Al2 In1 Sb4 Sc1 in I-4 | HISS | mean atomic volume: 32.0 Å3/atom
Au1 P1 in Imma | OFR2 | mean atomic volume: 21.0 Å3/atom